Calculated properties

[DFT (LDA)] Cu₂Nb [P6₃/mmc, No. 194], Va(Cu)[0] center (site 2 of 2), 36-atom cell, Cu-rich (remark: doubtful: it includes the strain energy of another functional's geometry): ΔE_f = 2.2 eV
[DFT-PBEsol] Re₂SeTe₃ [P1̄, No. 2], Reᵢ[0] center, 36-atom cell, from the pure elements (remark: doubtful: it includes the strain energy of another functional's geometry): ΔE_f = 4.6 eV
[r2SCAN+SOC] Ta₅B₂P [Fmmm, No. 69], Va(Ta)[0] center (9-fold site), 32-atom cell, from the pure elements (remark: doubtful: it includes the strain energy of another functional's geometry): ΔE_f = 4.4 eV
[hybrid DFT (HSE06)] BiLa₁₄Mg [P4/mmm, No. 123], Va(La)[0] center (site 1 of 5), 32-atom cell, from the pure elements (remark: doubtful: it includes the strain energy of another functional's geometry): ΔE_f = 1.4 eV
[r2SCAN+D3(BJ)-ATM] GaAu₂Sr₅ [Fmmm, No. 69], Va(Ga)[0] center, 32-atom cell, from the pure elements (remark: doubtful: it includes the strain energy of another functional's geometry): ΔE_f = 1.4 eV
[hybrid DFT (HSE06)] Sn3Ge12Si [P3m1], neutral F interstitial, 48-atom cell, from the pure elements (remark: doubtful: it includes the strain energy of another functional's geometry): ΔE_f = -2.2 eV
[PET-OMat-S (machine-learned potential)] La₃PSe₂ [P3̄m1, No. 164], Va(Se)[0] center, 24-atom cell, from the pure elements: ΔE_f = 4.5 eV
[optB88-vdW] Si₂CGe [Cmm2, No. 35], Va(Ge)[0] center (site 2 of 2), 32-atom cell, from the pure elements (remark: doubtful: it includes the strain energy of another functional's geometry): ΔE_f = 0.2 eV